Simulation summary

According to harmonic transition-state theory on optB88-vdW//rev-vdW-DF2, the dissociation of HfBr3* into HfBr2* and Br* on the Si-terminated HfSi(210) surface (lattice parameters b < c < a) (remark: the same calculation in rev-vdW-DF2 missed its lab check on barriers; the saddle has no imaginary mode on a rigid slab) has a 200 °C forward rate constant, log10(k/s⁻¹) of 5.8, a 300 °C forward rate constant, log10(k/s⁻¹) of 6.9, a 400 °C forward rate constant, log10(k/s⁻¹) of 7.8 and a log10 of the site-normalized backward rate constant in s⁻¹ at unit coverages, 300 °C of 11.2.

At the harmonic transition-state theory on r2SCAN+rVV10//rev-vdW-DF2 level, the reaction Al(C2H5)3* → Al(C2H5)2* + C2H5* on Al-terminated θ-CuAl2(001) precovered with 1.1 iPr-amd per nm² (1.83 nm² cell, iPr-amd: N,N'-diisopropylacetamidinate) (remark: the same calculation in rev-vdW-DF2 missed its lab check on clean surfaces' barriers; the surface itself rearranges; the layer rearranges into a higher form than its reference, and a lower one may exist; no saddle was found on the path; may be too fast, as any rise to the separated fragments isn't counted) shows a 200 °C forward rate constant, log10(k/s⁻¹) of 10.4, a 300 °C forward rate constant, log10(k/s⁻¹) of 10.8 and a 400 °C forward rate constant, log10(k/s⁻¹) of 11.1.

At the harmonic transition-state theory on optB88-vdW//rev-vdW-DF2 level, the surface reaction CH3OH(ads) → CH2OH(ads) + H(ads) on Ir(111) precovered with 1.9 ethylcyclopentadienyl groups per nm² (1.61 nm² cell) (remark: the same calculation in rev-vdW-DF2 missed its lab check on clean surfaces' barriers) shows a 200 °C forward rate constant, log10(k/s⁻¹) of 4.4, a 300 °C forward rate constant, log10(k/s⁻¹) of 5.7, a 400 °C forward rate constant, log10(k/s⁻¹) of 6.7 and a log10 of the site-normalized backward rate constant in s⁻¹ at unit coverages, 300 °C of 7.1.

According to harmonic transition-state theory on optB88-vdW//rev-vdW-DF2, loss of the cyclic CCHCHCHCH ligand from adsorbed Cu(cyclo-CCHCHCHCH) to the Cu(111) surface, leaving Cu* (remark: the same calculation in rev-vdW-DF2 missed its lab check on barriers; an adsorbate's ring lies on the surface, and has nearly left its metal) has a 200 °C forward rate constant, log10(k/s⁻¹) of 5.9, a 300 °C forward rate constant, log10(k/s⁻¹) of 7.1 and a 400 °C forward rate constant, log10(k/s⁻¹) of 7.9.

At the harmonic transition-state theory on r2SCAN+rVV10//rev-vdW-DF2 level, the reaction CH3CH2OH* → CH3CH2O* + H* on Ru(0001) precovered with 1.3 DMBD per nm² (1.59 nm² cell, dmbd: 2,3-dimethylbutadiene) (remark: the same calculation in rev-vdW-DF2 missed its lab check on clean surfaces' barriers) shows a 200 °C forward rate constant, log10(k/s⁻¹) of 7.3, a 300 °C forward rate constant, log10(k/s⁻¹) of 8.3, a 400 °C forward rate constant, log10(k/s⁻¹) of 9.0 and a log10 of the site-normalized backward rate constant in s⁻¹ at unit coverages, 300 °C of 1.4.

At the harmonic transition-state theory on RPBE//rev-vdW-DF2 level, the reaction SiH(CH3)3* → Si(CH3)3* + H* on Mo(110) precovered with 5.3 Br per nm² (1.12 nm² cell) (remark: the layer rearranges into a higher form than its reference, and a lower one may exist; may be too fast, as any rise to the separated fragments isn't counted; the reactant is unbound in this method, so this means little) shows a 200 °C forward rate constant, log10(k/s⁻¹) of 7.2, a 300 °C forward rate constant, log10(k/s⁻¹) of 8.0 and a 400 °C forward rate constant, log10(k/s⁻¹) of 8.5.

According to harmonic transition-state theory on RPBE//rev-vdW-DF2, MoO2(HBr)(NH2)Br* dissociation to MoO2(NH2)Br* + HBr* on β-Mo2N(001) (Mo/N termination) (remark: the program warned about an electronic state; no saddle was found on the path) has a 200 °C forward rate constant, log10(k/s⁻¹) of 13.0, a 300 °C forward rate constant, log10(k/s⁻¹) of 13.1, a 400 °C forward rate constant, log10(k/s⁻¹) of 13.1 and a log10 of the site-normalized backward rate constant in s⁻¹ at unit coverages, 300 °C of 13.0.

At the harmonic transition-state theory on rev-vdW-DF2 level, the reaction cyclo[CH2CH2CHCHCH]* → CpH* + H* on Mo/Si-terminated tetragonal MoSi2(110) (remark: this method missed its lab check on barriers) shows a 200 °C forward rate constant, log10(k/s⁻¹) of 8.7, a 300 °C forward rate constant, log10(k/s⁻¹) of 9.4, a 400 °C forward rate constant, log10(k/s⁻¹) of 9.9 and a log10 of the site-normalized backward rate constant in s⁻¹ at unit coverages, 300 °C of 7.9.

At the harmonic transition-state theory on rev-vdW-DF2 level, HI dissociation (HI* → H* + I*) on NbSi2(10-12), Si terminated, at an I precoverage of 5.2 per nm² (1.53 nm² cell) (remark: this method missed its lab check on clean surfaces' barriers; the surface itself rearranges; the saddle is mainly another motion than the bond's breaking) shows a 200 °C forward rate constant, log10(k/s⁻¹) of 10.7, a 300 °C forward rate constant, log10(k/s⁻¹) of 11.0, a 400 °C forward rate constant, log10(k/s⁻¹) of 11.2 and a log10 of the site-normalized backward rate constant in s⁻¹ at unit coverages, 300 °C of 2.0.

At the harmonic transition-state theory on optB88-vdW//rev-vdW-DF2 level, SiHCl3* → SiCl3* + H* on Si-terminated NiSi2(111) with 15.6 Si/nm² preadsorbed (1.15 nm² cell) (remark: the same calculation in rev-vdW-DF2 missed its lab check on clean surfaces' barriers; may be too fast, as any rise to the separated fragments isn't counted) shows a 200 °C forward rate constant, log10(k/s⁻¹) of 4.9, a 300 °C forward rate constant, log10(k/s⁻¹) of 6.1, a 400 °C forward rate constant, log10(k/s⁻¹) of 7.0 and a reactive sticking coefficient at 300 °C (log10) of -6.2.

At the harmonic transition-state theory on r2SCAN+rVV10//rev-vdW-DF2 level, decomposition of adsorbed W(CH3)Cl5 to adsorbed WCl5 and adsorbed CH3 on the W(110) surface (remark: the same calculation in rev-vdW-DF2 missed its lab check on barriers; the path may rise further; the barrier may be far too high, as the path may not begin at the reactant's lowest pose; only an estimate, as no saddle converged) shows a 200 °C forward rate constant, log10(k/s⁻¹) of 10.7, a 300 °C forward rate constant, log10(k/s⁻¹) of 11.3, a 400 °C forward rate constant, log10(k/s⁻¹) of 11.7 and a log10 of the site-normalized backward rate constant in s⁻¹ at unit coverages, 300 °C of -19.7.

According to harmonic transition-state theory on rev-vdW-DF2, the reaction Hf(N(CH3)2)2Cp(NH)* → Hf(N(CH3)2)Cp(NH)* + N(CH3)2* on Hf/N-terminated HfN(100) (remark: this method missed its lab check on barriers) has a 200 °C forward rate constant, log10(k/s⁻¹) of 8.7, a 300 °C forward rate constant, log10(k/s⁻¹) of 9.5, a 400 °C forward rate constant, log10(k/s⁻¹) of 10.1 and a log10 of the site-normalized backward rate constant in s⁻¹ at unit coverages, 300 °C of 4.6.